DFT results

Compound, Symmetry, System, Theory, Average DOS within approximately ±0.4 eV of the Fermi level [states/eV per atom]
Sn2GeTeSe3, P1, "P1 chemical order, 42% hetero-pairs", BEEF-vdW, 0.362